DFT results

gaseous TaCl4(SMe), name: tetrachloro(methanethiolato)tantalum by B2GP-PLYP-D3(BJ)//ωB97X-D3(BJ) (remark: not checked against measurements) -> ionisation energy (vertical) 9.74 eV, adiabatic ionization potential 8.76 eV, E(neutral) − E(anion) with both at the neutral equilibrium geometry 2.05 eV, AEA 2.35 eV, vertical detachment energy of the anion 2.56 eV
gaseous CF2Cl2, name: dichlorodifluoromethane by CCSD(T)//ωB97X-D3(BJ) -> ionisation energy (vertical) 12.24 eV, adiabatic ionization potential 11.73 eV